DFT results

- α-cristobalite SiO2(101) with 4.9 single silanols per nm², etch step (*CH2)Si(CH3)3 + HF(g) → *CH3 + SiF(CH3)3(g) (HF breaking the last Si-C back bond), 1.63 nm² cell: r2SCAN+rVV10 length of the newly formed C–H bond in the product 1.09 Å